{"compound": "rhombohedral In₂SSeTe", "space_group": "R3m, No. 160", "method": "PBE+D3(BJ)", "density [g/cm³]": 6.049, "mean distance to the nearest neighbour [Å]": 2.770, "lattice constant a [Å]": 3.961, "lattice constant c [Å]": 28.39, "mean distance from the In site to its 6 nearest neighbours [Å]": 2.810}